crystal	space group	functional	ΔE$_{f}$ [eV atom⁻¹]
Sc$_{3}$Ru$_{3}$GeSi$_{2}$	P-62m, no. 189	DFT-r2SCAN	-0.9
Ca$_{2}$Mg$_{3}$Ag$_{2}$	C2/m, no. 12	DFT-r2SCAN	-0.2